DFT results

With HSE06, we obtain for BeH7Li2N3 (space group P1) a theoretical min. direct gap of 5.69 eV and a calculated density of 1.13 g/cm3.